Computed values

## Mg single atom + V_Se(top) in free-standing 1T-PtSe$_2$ monolayer
RPBE on r2SCAN+rVV10 geometries results
remark: the same calculation in r2SCAN+rVV10 missed its lab check
binding energy (at its deepest site, against the free atom, positive if bound): 1.69 eV
energy relative to the free atom (at the transition state for passing through): -0.60 eV
energy relative to an adatom on the pristine sheet (at its deepest site): -1.35 eV
energy relative to an adatom on the pristine sheet (at the transition state for passing through): -0.26 eV